Computed values

At the optPBE-vdW level, the (11-20) surface of Co3PtPd (R3m) (6.6 Å film) shows a total magnetic moment per atom of 1.23 Bohr magnetons per atom.

At the PBEsol level, a (010) film of Sc2ZrNiAu2Al3 (about 12 Å thick ({10-10} on the underlying hexagonal axes), with Cu for the outermost Au) shows an electronic density of states near the Fermi level (within about 0.2 eV) of 0.654 states/eV per atom.

According to TM, Ir2LaSbSn (P4/nmm) (remark: doubtful: it includes the strain energy of another functional's geometry) has a formation energy from the elements of -0.71 eV atom⁻¹.

According to HSE06, W(Ta) (site 1 of 3) in C7Ta6V (R-3m) (16.7% W) has an electronic density of states near the Fermi level (within about 0.4 eV) of 0.298 states/eV per atom.

At the r2SCAN level, P(O) (next to 1 W) in tungsten trioxide (P6_3/mcm) (1 in 18) shows a total spin moment ms of the cell of 1 μB and a highest spin magnetic moment among all atomic sites of 0.487 μB.

According to AM05, In6Ga2PNAs6 (P1) (remark: doubtful: it includes the strain energy of another functional's geometry) has an enthalpy of mixing ΔH_mix from the Cm end members In3GaNAs3 and In3GaPAs3 of 6.878 meV/atom.

At the HSE06 level, Hf(Zr) in Fe3MoZr2 (R-3m) (1 in 12) (remark: doubtful: it includes the strain energy of another functional's geometry) shows a ΔE_sub of 0.00 eV.

According to vdW-DF-C09, the (110) surface of LiBaGaP2 (C2/m) (7.6 Å film) has a CBM depth below vacuum of 2.81 eV.